First-principles data

When Hf$_7$TaO$_{16}$ (P1) is calculated with r2SCAN meta-GGA, the bulk modulus B$_0$ is 233 GPa.

When TmPd6Si4 (P-6m2) is calculated with r2SCAN meta-GGA, the bulk modulus B$_0$ is 174 GPa.

We ran r2SCAN meta-GGA on Hf$_2$Zr$_2$N$_3$ (C2/m) and found that its bulk modulus B$_0$ is 219 GPa.

We ran r²SCAN+rVV10 on Ba3CdGa (Cmcm) and found that its bulk modulus B$_0$ is 15 GPa.

When MgZn$_2$Te$_3$ (Imm2) is calculated with r2SCAN meta-GGA, the bulk modulus B$_0$ is 45 GPa.

We ran r2SCAN meta-GGA on Hf$_3$GeO$_8$ (I$\bar{4}$2m) and found that its bulk modulus B$_0$ is 229 GPa.

We ran r²SCAN+rVV10 on Ba3P2 (I-42d) and found that its bulk modulus B$_0$ is 31 GPa.

We ran r²SCAN+rVV10 on CePt2In6Sn (I4/mmm) and found that its bulk modulus B$_0$ is 86 GPa.

When Y6In3O2 (I4/mmm) is calculated with r2SCAN meta-GGA, the bulk modulus B$_0$ is 70 GPa.

When PtGe$_4$ (Ccce) is calculated with r2SCAN meta-GGA, the bulk modulus B$_0$ is 96 GPa.

We ran r²SCAN+rVV10 on SnTe$_3$ (P4/mmm) and found that its bulk modulus B$_0$ is 50 GPa.

When Mn$_4$Fe$_2$Ga$_3$ (I4/mmm) is calculated with r2SCAN meta-GGA, the bulk modulus B$_0$ is 108 GPa.